At the ωB97M-V//ωB97X-D3(BJ) level, the reaction MnI2(g) + e⁻ → MnI⁺(g) + I⁻(g) + e⁻ (remark: not checked against measurements) shows a thermochemical onset at 0 K of 7.84 eV.